Calculated properties

| Formula | Space group | System | Theory | Remark | Result |
|---|---|---|---|---|---|
| gas-phase reaction InMe(OMe)2 → In(OMe)2 + Me | - | - | r²SCAN-D4//PBE0-D3(BJ) | not checked against measurements | bond dissociation enthalpy, ΔH_298 222.3 kJ mol⁻¹ |
| amorphous HfO₂ film surface with an areal OH density of 6.7/nm² | - | reaction Hf(NMe2)4 → HfC8H24N4(H)* (in which the surface's O-H bond parts, with what it took from the surface in brackets; Hf(NMe2)4 = tetrakis(dimethylamido)hafnium) at a full inhibitor layer of 3-hexyne (bound by hexyne + H* → C6H11*; 2.5 per nm²), 1.19 nm² cell, gas at 10 Pa | transition-state theory on rev-vdW-DF2//r²SCAN+rVV10 | not checked against measurements; a product has no bond to the surface, and might desorb; one patch of a glass that a learned potential made; the product can fall back, so it assumes a further step that takes 1 s; with estimated vibrations | log10 of the net rate per site in s⁻¹ at 150 °C, ignoring competing reactions -20.0; log10 of the net rate per site in s⁻¹ at 250 °C, ignoring competing reactions -20.1; log10 of the net rate per site in s⁻¹ at 350 °C, ignoring competing reactions -20.2 |
| slab of orthorhombic Hf₀.₅Zr₀.₅O₂ between the (001) faces of two tungsten electrodes, with a further 6.0 O atoms per square nanometre | - | O atom (bonded to 2 Zr at 2.00 to 2.20 Å and 1 W at 2.23 Å; 2.0 Å into the orthorhombic Hf0.5Zr0.5O2 from the electrode's outer plane that the polarization points towards) in a stack | r²SCAN ΔSCF | atoms' shifts narrowly missed their lab check; one small model of the interface; the stack has a lower, rebuilt form; the shift's zero is unsure by a few tenths of an eV | O 1s core-electron binding-energy shift ΔEb against the average of the orthorhombic Hf₀.₅Zr₀.₅O₂ region 3–5.5 Å from the metal -0.53 eV |
| NiSi(111) slab with one Sb atom substituted at the Si site 0.3 Å below its Ni/Si-terminated surface | - | axes b < a < c | rev-vdW-DF2 | this method missed its lab check on pure metals | substitutional impurity formation energy (μ_Sb set by gaseous SbH₃ minus 3/2 H₂, μ_Si by bulk solid Si) -1.80 eV; energy change on moving the impurity to this site from an equivalent site 4.9 Å below the surface -1.78 eV |
| solid C8H18Br4Si2 (SMILES CC(C)(C)[Si](Br)(Br)[Si](Br)(Br)C(C)(C)C) | - | molecular crystal, space group P-1, 1 formula unit per primitive cell | r²SCAN+rVV10//rev-vdW-DF2 | the same calculation in rev-vdW-DF2 missed its lab check on differences between like compounds | static energy of sublimation ΔE_sub, phonons and molecular vibrations excluded 106.1 kJ mol⁻¹; molar enthalpy of sublimation at T = 298 K 102.2 kJ mol⁻¹ |
| ε-NiIn | P6/mmm | (11-20) top surface, current along [0001], single crystal with fully diffuse surfaces | r²SCAN + a Boltzmann size-effect model | not checked against measurements; its bulk resistivity comes from a calculation that missed its lab check | resistivity of a 5 nm wide square wire at 295 K 11.2 micro-ohm cm; resistivity of a 10 nm wide square wire at 295 K 7.39 micro-ohm cm; resistivity of a 20 nm wide square wire at 295 K 5.40 micro-ohm cm |
| anatase TiO2 with 1 Ga for Ti and 1 Ta for Ti in 16 formula units | - | lowest arrangement found, stress-free, space group Pmm2 | r²SCAN+rVV10 | not checked against measurements | average Ti–ligand bond length 1.946 Å; shortest Ti–ligand distance 1.889 Å; Ti effective coordination number 5.9; Δr_max(Ti) from the ideal site 0.08 Å; average Ga–ligand bond length 1.967 Å; shortest Ga–ligand distance 1.938 Å |
| gaseous SnCl4(thf) | - | name: tetrachloro(tetrahydrofuran)tin | ωB97X-D3(BJ) | - | widest Cl–Sn–O angle 179 ° |
| e + ZnCl₂(CO) → Cl + ZnCl(CO)+ + 2e (dissociative ionization, gas phase) | - | - | PBE0-D3(BJ)//ωB97X-D3(BJ) | not checked against measurements | thermochemical reaction threshold ΔE(0 K) 11.56 eV |
| gaseous RuF2(OH) | - | name: difluoro(hydroxo)ruthenium | r²SCAN-D4//ωB97X-D3(BJ) | not checked against measurements; a ground state's spin is unsure; not a one-electron transition, so may not be a spectrum's first strong band | vertical detachment energy of the anion 2.86 eV |
| gaseous CoBr(CO)2 | - | name: bromodicarbonylcobalt | ωB97X-D3(BJ) | - | ZPE correction 0.432 eV; lowest harmonic frequency 36 1/cm; harmonic wavenumber of the highest-frequency mode 2232 1/cm |
| Si(100)-(2×1) with coadsorbed NH₂ and H (one pair per dimer, all NH₂ along one edge of the dimer row) | - | band of the Si-H stretch of SiH bonded to three Si (2 modes per cell) at the reacting site before the step N-H* + MoO2Cl2 → N-MoO2Cl* + HCl, 1.2 nm² cell | rev-vdW-DF2 | not checked against measurements | out-of-plane IR intensity per cell 43 km/mol |